First-principles data

formula  case  theory  remark  result
a Ge dangling bond (backed by two Si and one Ge) near the interface of SiO2 on relaxed Si0.5Ge0.5(001)  0.9 Å into the Si0.5Ge0.5 from interface 1, total charge 0, reaction: Ge• + HF → Ge-F + H  hybrid DFT (HSE06)  one path at one site in one model; the released atom ends up bonded, not free; the products have a lower arrangement; not checked against measurements  energy of the final state relative to the neutral dangling bond alone and HF in the gas 0.33 eV
free-standing (110) slab of monoclinic (P21/c) HfO2 with 8 cation layers  O → NH substitution, 1 per 38 Å² on each side  r2SCAN+rVV10  not checked against measurements; sensitive to the arrangement of H; the k-mesh can miss a band edge  ionisation energy (mean of both faces) 5.47 eV; electron affinity (mean of both faces) 1.49 eV; computed band gap (counting any surface states) 3.98 eV